Simulation summary

Crystal & System & Method & Remark & ΔE_B(Zn 1s, initial state) with respect to the pristine-film Zn average [eV] & Initial-state Zn 1s core-level binding energy shift relative to the same atom in the defect-free structure [eV] \\
\hline
non-crystalline InGaZnO4 & Zn atom (bonded to 4 O; 3.93 Å from the defect) at interstitial H (charge -1; as H on metal; nearest metals Ga at 1.6 Å, Zn at 2.9 Å, Ga at 3.2 Å, In at 3.2 Å and Ga at 3.3 Å) & r2SCAN & not checked against measurements; a learned potential made the glass; usually not the lowest form at this charge; without the cell's charged background, about 0.2 eV higher per unit of positive charge; with the core hole its sign may differ & -0.16 & -0.04 \\